- a Ga dangling bond (backed by three N) with added SH near the interface of SiO2 on the polar faces of GaN, 0.7 Å into the GaN from interface 1, the Ga face, (0001), of GaN against SiO2: TASK (remark: one site in one model; one charge is only metastable; a lower structure may be missing; the passivant also bonds to other atoms; a nearby site is lower; a lower state of another sort isn't counted; its depth differs with its charge; the same calculation in HSE06 missed its lab check) thermodynamic charge-state transition energy (+1/0) from the valence band top of GaN -0.17 eV
- SiHCl2 adsorbed on Si-terminated NbSi2(10-12) precovered with 9.1 Cl per nm², 1.53 nm² cell: rev-vdW-DF2 (remark: the surface itself rearranges; the layer rearranges into a higher form than its reference, and a lower one may exist; the layer has a lower arrangement that the search missed; the search may have missed a lower arrangement of the layer; may include a further rebuilding of the surface) shortest bond from adsorbate Si to surface Si 2.43 angstrom, longest Cl-Si bond length in the adsorbate 2.08 angstrom, Si–H bond length in the adsorbate 1.49 angstrom
- niobium(III) nitride (space group #187), Y_Nb: r²SCAN (remark: not checked against measurements) solution energy of Y relative to bulk Y and bulk Nb 1.35 eV
- hydroxylated α-Al₂O₃(0001) surface with 15.3 bridging OH groups per nm², band of the bend of OH bonded to two Al (the 3rd highest in wavenumber of 4 such; one mode per cell) at the reacting site after the step O-SiMe3* + AlMe3 → O-AlMe2* + SiMe4 (earlier: SiMe3(NMe2) binds at O-H and loses NMe2 as HNMe2), 1.4 nm² cell: PBEsol (remark: not checked against measurements; the product may have lower forms; less sure, as it couples to atoms that were held) out-of-plane IR intensity per cell 17 km/mol
- molybdenum (space group #229), vacancy-mediated migration of Be, on Mo's site, paired with a vacancy of Mo: PBEsol on r2SCAN geometries (remark: the same calculation in r2SCAN missed its lab check on differences between solutes) activation energy for diffusion including vacancy formation, thermal equilibrium vacancies 4.21 eV, extrinsic diffusion activation energy (fixed vacancy concentration) 1.23 eV
- rutile tin(IV) oxide (space group #136), Os_Sn, net spin 3 μB at charge +1 and 2 μB at charge 0: HSE06 (remark: such values missed their lab check) lattice relaxation energy in charge state +1, starting from the relaxed structure of charge state 0 0.69 eV, Huang–Rhys factor in charge state +1, starting from the geometry of charge state 0 14, 1D effective phonon energy ħΩ, charge +1, +1/0 CCD 40 meV, lattice relaxation energy in charge state 0, starting from the relaxed structure of charge state +1 0.69 eV, Huang–Rhys factor in charge state 0, starting from the geometry of charge state +1 14, 1D effective phonon energy ħΩ, charge 0, +1/0 CCD 40 meV
- beta-gallium sesquioxide (space group #12), C_O-Liᵢ associate, charge 0, spin 1/2, on the O site with 4 Ga at a mean 2.01 Å, about C1 symmetry, nucleus: Ga with 5 O at 1.92 to 2.12 Å and 1 C at 2.23 Å, 2.23 Å from the atom with the most spin: DD-PBE0 on HSE06 geometries (remark: this charge is never the stable one) ⁶⁹Ga nuclear quadrupole coupling eQV_zz/h -11.1 MHz, spin density integrated over the atom's Voronoi cell 0.076 electrons
- amorphous multicomponent oxide with In, Ga and Zn cations in a mole ratio of 5:1:3, Zn atom (bonded to 5 O; to 4 O without the defect; 2.56 Å from the defect) at interstitial H (charge -1; as a hydroxyl; nearest metals Zn at 2.6 Å, Zn at 2.6 Å, In at 2.6 Å, In at 2.6 Å and Ga at 2.7 Å): HSE06 on r2SCAN geometries (remark: such values missed their lab check; a learned potential made the glass; metals trap two of the electrons, and in HSE06 such forms are almost never as stable as charge +1; includes a lasting rearrangement of the glass) ⁶⁷Zn quadrupolar coupling constant C_Q 12.0 MHz